DD-PBE0 on HSE06 geometries predicts that Hf on Al's site next to Zr on Al's site in wurtzite AlN (space group P63mc) (charge 0, spin 1, about Cs symmetry, nucleus: N with 3 Al at 1.89 to 1.90 Å, 1 Hf at 2.10 Å and 1 Zr at 2.79 Å, 2.79 Å from the atom with the most spin) (remark: the ground state is unsure) has a ¹⁴N isotropic hyperfine coupling constant of 0.50 MHz, a ¹⁴N anisotropic hyperfine constant b (A∥ = a + 2b) of -0.69 MHz, a ¹⁴N nuclear quadrupole coupling constant of -1.09 MHz and a net unpaired spin inside the atomic Voronoi polyhedron of 0.086 electrons.